Computed values

With GGA-PBEsol, we obtain for NiCoAl5 in No. 160 an electronic density of states near the Fermi level (within about 0.2 eV) of 0.455 states/eV per atom, a spin polarization around the Fermi energy of -9.32 % and a maximum site-projected spin moment of 0.603 Bohr magnetons.

With GGA-PBEsol, we obtain for NaCuVN2 in No. 115 an electronic density of states near the Fermi level (within about 0.2 eV) of 0.381 states/eV per atom, a spin polarization around the Fermi energy of 22.52 % and a maximum site-projected spin moment of 0.751 Bohr magnetons.

With TPSS, we obtain for B2 PtAl in Pm-3m an electronic density of states near the Fermi level (within about 0.2 eV) of 0.336 states/eV per atom, a mean Fermi velocity ⟨v_F⟩ of 9.458 10⁵ m/s and a relative energy vs. the P213 polymorph of 100.4 meV/atom.

Calculations on TaWAs2 in Pmm2 (-2.4% biaxial strain in the (100) plane) with LDA+SOC yield an electronic density of states near the Fermi level (within about 0.2 eV) of 0.395 states/eV per atom and a mean Fermi velocity ⟨v_F⟩ of 4.060 10⁵ m/s.